Task: estimate the HSE06-D3(BJ)//r2SCAN+rVV10 result for the etch step (*O)3Si(OH) + HF(g) → (*O)3SiF + H2O(g) (HF replacing OH) on amorphous SiO<sub>2</sub> with a surface OH concentration of 4.1 × 10¹⁴ cm⁻² (at a site where one Si atom starts bonded to O at 1.60, O at 1.63, O at 1.64, O at 1.64 Å, 1.45 nm² cell) (remark: not checked against measurements; one patch of a glass that a learned potential made; one site of one small amorphous model; the surface is metastable, as it has a lower form).
Answer: energy of adsorption before the reaction step (negative if bound) -0.53 eV, energy of reaction between the separated reactants and the separated products -0.24 eV, best-site net reaction energy including product desorption, relative to the separated reactants -0.27 eV, energy of reaction from the isolated reactants to the adsorbed products, without desorption -0.42 eV and desorption energy of the product molecule 0.19 eV

Task: estimate the DFT-r2SCAN result for V_O defect in amorphous In-Zn oxide, In/Zn = 1/1 (162-atom sample no. 7, Fermi level at the conduction band minimum, against ½O2) (remark: a learned potential made the glass; not checked against measurements; corrected for the glass's own relaxation).
Answer: ΔE<sub>f</sub>(min) + ΔE<sub>m</sub>(long-range) for charge state +2 2.62 eV